[PET-OMAD-S (machine-learned potential)] CuInSnSe4 [Imma]: enthalpy of formation = -0.37 eV per atom